Calculated properties

1. ordered AlP₀.₅As₀.₅ in P-4m2, biaxially strained by -1.2% in the (001) plane: GFN1-xTB (tight binding) volume 21.2 Å³ per atom
2. CsRbO in F-43m, biaxially strained by -1% in the (001) plane: DFT-r2SCAN volume 27.9 Å³ per atom